Calculated properties

Compound	Symmetry	System	Functional	Remark	Result
TiAl	P4/mmm	randomly placed Ti atoms on Al sites, 5.9 per 100 lattice sites, or 12% of the Al sites	PBEsol	-	root-mean-square displacement of the atoms from their lattice sites 0.04 Å; largest principal strain against the perfect crystal at equal volume (in any cell, uncertain by up to 2 points) 1.8 %
bare Mo(110)	-	MoO2Br2 adsorbed on a full inhibitor layer of aniline (bound by aniline → C6H6N* + ½ H2; 2.6 per nm²), less one molecule per cell,, 1.54 nm² cell	transition-state theory on optB88-vdW//r²SCAN+rVV10	not checked against measurements; its electronic state is in doubt; with estimated vibrations	Arrhenius activation energy of molecular desorption (400 °C) 5.05 eV; log10 of the rate constant of molecular desorption in s⁻¹ (250 °C) -30.5; log10 of the rate constant of molecular desorption in s⁻¹ (400 °C) -19.6; log10 of the rate constant of molecular desorption in s⁻¹ (550 °C) -12.7